Calculated properties

Au$_6$AsPO$_8$ in P23, lattice parameters set to Ag$_6$AsPO$_8$ values by rSCAN => calculated band gap 0.00 eV
FePtNi$_2$ in Pmm2 by EAM (force field) => volume 11.7 Å³ per atom
Nb$_2$CrN$_3$ in P$\bar{6}$m2 by PBE => net moment 0.22 μB per atom
HfNbSe$_4$, two-dimensional (2D) nanosheet, uniaxial strain of +1% in the sheet plane, transverse to the shortest primitive vector by PBEsol+SOC => work function 5.02 eV
Pb$_2$ZrGeO$_6$ in I4mm, Amm2 ordering, 100% unlike pairs by PBE+D3(BJ) => mean electron mass 0.29 electron masses
CoAg$_2$Al in P3m1, opposite spins on successive (10$\bar{1}$0) layers by PBE => density 8.168 g/cm³, mean distance to the nearest neighbour 2.594 Å
HfZr$_5$N$_6$ in C2/m by PBEsol => shortest distance from Zr to its first shell of neighbours 2.270 Å, longest distance from Zr to its first shell of neighbours 2.299 Å
Ru2FeSi in Fm-3m by LDA => net moment 0.82 μB per atom